Computed values

compound & space group & case & functional & remark & result \\
\hline
gas-phase reaction SiClF(CH₃)₂ + HF → SiClF₂CH₃ + CH₄ & - & - & PW6B95-D3(BJ)//ωB97X-D3(BJ) & - & ΔH of reaction at 298 K -146.0 kJ/mol \\
aqueous [Mn(C2O4)2(H2O)2]²⁻ & - & distorted octahedral, sextet, ligand bound by 4 carboxyl O; ligand, in any protonation state: oxalate & ωB97M-V/SMD//B3LYP-D4 with no outer waters & - & HOMO level -8.371 eV; energy of the lowest unoccupied molecular orbital (which may be diffuse) 0.743 eV; implicit solvation energy -894.3 kJ/mol; μ (center-of-mass origin) 20.68 D \\
ferroelectric Pca2_1 Hf₀.₅Zr₀.₅O₂(001) film sandwiched between W(110) electrodes under short-circuit conditions & - & 8 cation monolayers, chemically ordered alloy, epitaxially strained bcc W, ideal abrupt monodomain, nonpolar reference cubic fluorite, Pt substituted for the electrode metal in the plane next to the film at the top interface, P pointing toward the bottom, away from the top interface & r2SCAN+rVV10 & the same calculation in HSE06 missed its lab check; an electrode reconstructed & Schottky barrier for electrons ΦBn (P away from the contact) 2.26 eV; electron Schottky barrier height with polarization pointing toward the interface 2.07 eV; hole injection barrier at the electrode from which the polarization points away 2.33 eV; hole injection barrier at the electrode to which the polarization points 2.52 eV \\
oxygen interstitial (O_i) in amorphous In-Ga oxide with In:Ga = 1:1 & - & site whose q = 0 optimized structure is a peroxide, cation distances 1.94 Å (Ga) and 2.27 Å (In) for one O, 1.89 and 2.07 Å (both Ga) for the other & HSE06 (relaxed in HSE06) & a learned potential made the glass; not checked against measurements, and a related check on crystals missed; the RPA puts such levels lower in energy; one site in one model & (0/2-) defect level below the bottom of the conduction band 0.66 eV \\
SiHI₂ adsorbed on Si-terminated PtSi(011) (b < a < c) precovered with 6.3 Cl nm⁻² & - & lateral cell area: 1.58 nm² & rev-vdW-DF2 & - & total net Bader charge summed over the adsorbate atoms 0.27 e; work function shift upon adsorption 0.05 eV; highest-frequency harmonic mode of the adsorbate 2195 cm-1 \\
(001) facet of monoclinic-phase HfO₂, fluorinated to 7.6 bridging F per nm² & - & O atom (bonded to C, and to Hf of the surface) of intact adsorbed acetic acid, coverage = 0.95/nm2 & PBEsol ΔSCF on r2SCAN+rVV10 geometries & its lab check passed, but had no case like this; one of several forms of this termination; the surface is metastable, as it has a lower form & O 1s core ionization energy (relative to the vacuum level of the surface with no adsorbate, calibrated using one experimental peak) 538.41 eV; XPS chemical shift of O 1s from the substrate component 1.89 eV \\
monoclinic ZrO₂ & - & interstitial Ge, at the global minimum of its migration energy profile & PBEsol & a rival form or path lies close; not checked against measurements & P_min (q = 0), lowest principal value of the elastic dipole tensor Pij (P > 0 for expansion) 7.9 eV; P2 (q = 0), elastic dipole tensor eigenvalue with P1 ≤ P2 ≤ P3 (positive for expansion) 16.6 eV; elastic dipole tensor, max. principal value (q = 0, > 0 for expansion) 22.7 eV \\
zinc blende SiGe & - & P–O complex (P_Ge–Oᵢ), an ordered alloy, charge +1, Cs symmetry, local vibrational mode: the highest of 7, mainly a stretch of Si-O & r2SCAN & - & harmonic wavenumber shift Δν on substituting ¹⁸O for ¹⁶O at the defect's oxygen site -44.3 cm-1; ²⁸Si→³⁰Si isotope shift of the harmonic frequency for one Si atom 1.60 Å from the defect's O -7.9 cm-1 \\
Ru(0001), with a quarter layer of O in hcp hollows (2×2) & - & F atom (in F5W; bonded to W, and to Ru of the surface; one of 2 alike) of the adsorbed product of the step WF6 → WF5* + F*, coverage 0.99 per nm² & r2SCAN on r2SCAN+rVV10 geometries & the product may have lower forms & ground-state q_Bader(F) -0.68 e; net Bader charge of the core-ionized fluorine atom, core-hole charge included -0.02 e; Bader electrons gained by the adsorbate upon core-hole creation (overestimates the charge transfer) 0.57 \\
polar orthorhombic HfO₂ (space group Pca2_1) with 6.25% of the cations replaced by Si and 6.25% by Ti & - & stress-free, one Hf₂₈Si₂Ti₂O₆₄ SQS, monodomain, 1 = long axis, 3 = polarization direction with fluorite as the nonpolar reference & r2SCAN & not checked against measurements; the polar phase is strongly distorted; uncertain, as one strain is very soft & piezoelectric charge coefficient (d33) -10.7 pm/V; piezoelectric charge coefficient (d31) -22.3 pm/V; piezoelectric charge coefficient (d32) 7.3 pm/V; piezoelectric charge coefficient (d15) -18.0 pm/V; piezoelectric charge coefficient (d24) 7.6 pm/V \\
amorphous In-Zn oxide (In:Zn = 1:5) & - & Zn atom (with a share of the trapped electrons; neighbours O at 1.97, 2.03 and 2.10 Å; nearest metal Zn at 2.56 Å; 1.56 Å from the defect) at an O vacancy (charge 0; the missing O was bonded to 4 Zn; nearest metals Zn at 1.6 Å, Zn at 1.7 Å, Zn at 1.8 Å, Zn at 2.5 Å and In at 3.0 Å) & r2SCAN & a learned potential made the glass; it may ionize in a larger cell & additional s electron count in the atom's sphere compared with its defect-free value 0.07 \\
gas-phase reaction Ru(C2H5)Cp(CO)2 + Si(NH2)(OSiH3)3 → Ru(NH2)Cp(CO)2 + Si(OSiH3)3(CH2CH3) & - & second reactant: a molecular model of an amino group on oxide; surface modeled: silicon oxynitride & r2SCAN-D4//ωB97X-D3(BJ) & not checked against measurements; part of the path wasn't followed, so the barrier may be higher & ΔH‡(298 K) relative to separated reactants on the singlet surface 247.4 kJ/mol \\
NH₂/NH-terminated β-Si₃N₄(0001) (6.0 NH₂ nm⁻², 6.0 NH nm⁻²) & - & band of the N-H stretch of weakly hydrogen-bonded NH bonded to Hf and Si (one mode per cell) at the reacting site before the step N-Hf(NH2)(NMe2)2* + NH3 → N-Hf(NH2)2(NMe2)* + HNMe2 (earlier: Hf(NMe2)4 binds at N-H and loses NMe2 as HNMe2, then NH3 replaces the grafted group's NMe2 with NH2, releasing HNMe2), A_cell = 1.5 nm² & r2SCAN+rVV10 & such values missed their lab check in r2SCAN+rVV10 & ν̃_harm 3529 cm-1; harmonic frequency of the deuterated isotopologue (D replacing H) 2579 cm-1 \\
polar orthorhombic (Pca21) Hf₀.₅Zr₀.₅O₂ with La on 12.5% of the cation sites and compensating vacancies on 3.12% of the O sites & - & (001) thin film, in-plane biaxial strain 0%, one Hf₁₄Zr₁₄La₄O₆₂ quasirandom supercell, homogeneous ferroelectric switching along the Pbcm path in which O²⁻ penetrates the cation planes & r2SCAN & the same calculation in r2SCAN+rVV10 missed its lab check; includes an atom's hop to another site; real films switch at far lower fields & homogeneous-switching coercive field from the path's steepest slope, forward 18.4 MV/cm; intrinsic Ec from the steepest slope of the path (backward) 32.1 MV/cm \\
antiparallel bilayer of MoGe2N4 sliding from AbBcBbA BaAcAaB to AbBcBbA CbBaBbC stacking & - & bottom-up stacking notation, uppercase anions & r2SCAN+rVV10 & - & in-plane lattice parameter a constrained to the monolayer value 2.996 Å \\
the reaction N2O* → NO* + N* on Mo(110) precovered with 10.7 CO per nm² & - & 1.12 nm² cell & harmonic transition-state theory on RPBE//rev-vdW-DF2 & the barrier may be too high, as the path starts above the reactants' lowest state; any barrier to entering the layer is left out & base-10 logarithm of the reaction probability per incident gas molecule at 300 °C, if not blocked by the layer -9.6 \\
HfSiO4 & I41/amd & B on Si's site next to Si on Hf's site, charge 0, spin 1/2, about C1 symmetry, nucleus: Hf with 8 O at 2.00 to 2.49 Å, 2.49 Å from the atom with the most spin & r2SCAN on HSE06 geometries & a lower, rearranged state exists; the isotropic part lacks core polarization & isotropic hyperfine coupling constant of ¹⁷⁷Hf -12.6 MHz; dipolar ¹⁷⁷Hf hyperfine coupling constant T (A∥ = a_iso + 2T) -0.59 MHz \\
one Se atom on free-standing monolayer 1H-WSe2 with two Se vacancies, one in each face and as close as they can be & - & - & RPBE-D3(0) on r2SCAN+rVV10 geometries & r2SCAN+rVV10 missed the one such barrier measured; bonds of the sheet break open; only between two bound sites, not for getting free; assumes that the spin changes freely; leaving the opening costs more; changing places with one of the sheet's atoms may be far easier; partly strain, at r2SCAN+rVV10's lattice constant & ΔE‡ for passage through the sheet (from the landing site) 2.84 eV \\
aqueous-phase Si–N bond cleavage by H2O, aided by NH₃, in the SiO_xN_y model cluster Si(OSiH₃)(NH₂)₂-NHSiH₃ & - & 3 extra explicit H2O, [etchant] = 1 M, associative pathway & r2SCAN-D4/SMD//B3LYP-D4 & this method missed its lab check; the change with temperature is unreliable; probably overstates the barrier, as another protonated group would leave first; ωB97M-V's Si-N barriers are far below those from measured etch rates & log₁₀(k_TST/s⁻¹) per bond (80 °C, [etchant] = 1 M) 4.3 \\
aluminum nitride (AlN) & - & Ca–Ge complex (Ca_Al–Ge_Al), charge +1, spin 1/2, about C1 symmetry, nucleus: N with 3 Al at 1.90 to 1.94 Å and 1 Ca at 2.21 Å, with the most spin & HSE06 & - & atomic p spin population ρp (PAW sphere) 0.499 electrons \\
fluorinated (111) surface of bixbyite In₂O₃ (10.1 F per nm²) & - & etch step *InF3 + *O + HF(g) + HF(g) → *InF3-F + *O-H + HF(g) (HF splitting its H-F bond over InF3 and O, with a second HF as the proton's relay), at a site with one In that starts bonded to O at 2.09, O at 2.17, O at 2.29, F at 2.11, F at 2.16 and F at 2.24 Å, 1.78 nm² cell & HSE06-D3(BJ)//r2SCAN+rVV10 & not checked against measurements; the surface has many forms, and lower ones may exist & ΔE_ads of the co-adsorbed reactant pair (negative if favorable) -1.25 eV \\
C on Si's site with added F near the interface of nitrided SiO2 on the polar faces of 4H-SiC & - & 0.7 Å inside 4H-SiC at interface 1 with nitrided SiO₂ (Si face, (0001)) & HISS & one site in one model; not checked against measurements & passivation reaction energy Er w.r.t. F₂ molecules, with the Fermi energy at the centre of the 4H-SiC band gap (negative values exothermic) -4.45 eV; passivation reaction energy (negative if exothermic) from HF, releasing 1/2 H₂, Fermi level at mid-gap of 4H-SiC -1.41 eV \\
a-In–Ga–Zn–O with cation ratio In:Ga:Zn = 1:3:2 & - & Ga atom (bonded to 4 O; 3.35 Å from the defect) (the lower in coupling of 2 such) at interstitial H (charge -1; as H on metal; nearest metals Ga at 1.8 Å, In at 1.9 Å, Ga at 3.1 Å, Ga at 3.3 Å and Ga at 3.3 Å) & HSE06 on r2SCAN geometries & such values missed their lab check; a learned potential made the glass; usually not the lowest form at this charge; includes a lasting rearrangement of the glass & C_Q(⁷¹Ga) -16.5 MHz \\
thermal atomic layer deposition of NiSi on the mixed Ni/Si-terminated (010) surface of NiSi, indexed with b < a < c, using alternating NiCl₂(tmeda) and SiH₂I₂ pulses, NiCl₂(tmeda) first & - & doses: 10 Pa for 2 s then 100 Pa for 10 s, with 5 s purges, tmeda: tetramethylethylenediamine & a mean-field microkinetic model on optB88-vdW//rev-vdW-DF2 (worse than guessing on published processes) & this model missed its lab check; growth from the precursor alone may be false; the model has no sink for the precursor's carbon, so any that stays limits growth; some by-products' volatility is assumed; saturation is unsure, as dense layers rebuild the surface; no growth of NiSi; that may be false, as this functional puts deposition too far uphill & net GPC (Ni, 100 °C) 0.00 atoms/nm²; net GPC (Si, 100 °C) 0.00 atoms/nm² \\
the reaction Ru(EtCp)2* → Ru(cyclo[C(CHCH3)CHCHCHCH])(EtCp)* + H* on Al-terminated RuAl(100) precovered with 13.6 H per nm² & - & 1.61 nm² cell & rev-vdW-DF2 & this method missed its lab check on clean surfaces' barriers; it binds differently on the clean surface & change in transition-state energy from the clean surface, with both energies relative to the gas -0.91 eV \\
aqueous [Ce(C6H15NO3)(H2O)5]³⁺ & - & capped square antiprismatic, doublet, ligand bound by 3 alcohol OH and 1 amine N, protonated at coordinated alcohol O ×3; ligand, in any protonation state: triethanolamine & ωB97M-V/SMD//B3LYP-D4 with no outer waters & - & lowest Wiberg bond order from Ce to the ligand's alcohol OH 0.29; highest Wiberg bond order from Ce to the ligand's alcohol OH 0.34; Ce–N(amine) Wiberg bond index 0.27; smallest WBI between Ce and a coordinated water molecule 0.28; highest WBI among the Ce–H2O bonds 0.30 \\
aqueous [WOCl₂(OH)₂(H₂O)]⁻ + H⁺ + e⁻ → [WCl₂(OH)₃(H₂O)]⁻ & - & - & ωB97M-V/SMD//B3LYP-D4 with no outer waters & this method missed its lab check; the method's mean absolute error on like measurements is 0.49 V & standard reduction potential vs. SHE -0.61 V \\
gas-phase reaction YMeCl2 → YCl2 + Me & - & - & a collision-limit estimate on ωB97M(2)//PBE0-D3(BJ) & not checked against measurements & log10 of the upper limit to the high-pressure-limit rate constant (s⁻¹) at 200 °C -13.8; log10 of the upper limit to the high-pressure-limit rate constant (s⁻¹) at 300 °C -8.5; log10 of the upper limit to the high-pressure-limit rate constant (s⁻¹) at 400 °C -4.7 \\
Si₃H₈ on the CH₃O-modified NbSi₂(101̄2) slab (silicon termination, initial CH₃O surface density 7.8 per nm²) & - & lateral cell area: 1.53 nm² & rev-vdW-DF2 & the surface itself rearranges; an adsorbed state may be short-lived; it may split as it lands & total net Bader charge summed over the adsorbate atoms 0.01 e; work function shift upon adsorption 0.06 eV; highest-frequency harmonic mode of the adsorbate 2164 cm-1 \\
reaction Al(CH3)3* → Al(CH3)2* + CH3* on Al-terminated θ-CuAl2(001) precovered with 2.2 Me-amd per nm² & - & 1.83 nm² cell, Me-amd: N,N'-dimethylacetamidinate & rev-vdW-DF2 & this method missed its lab check on clean surfaces' barriers; the layer has a lower arrangement that the search missed; the clean surface's cell may differ in width & change in transition-state energy from the clean surface, with both energies relative to the gas 0.10 eV \\
gaseous Pd(OH)(dmap) & - & name: (1-dimethylamino-2-propoxo)(hydroxo)palladium & ωB97M-V without VV10//ωB97X-D3(BJ) & not checked against measurements & mean static electronic polarizability ⟨α⟩ 16.9 Å3 \\
Sn_Zn point defect close to the interface of amorphous Al₂O₃ on amorphous InGaZn₄O₇ & - & 3.7 Å into the amorphous InGaZn4O7 from interface 2, at a site bonded to 5 O, Fermi level at the VBM of amorphous InGaZn4O7, against grey Sn and hcp Zn & r2SCAN & one site in one model; not checked against measurements & formation energy of the +2 charge state -2.49 eV \\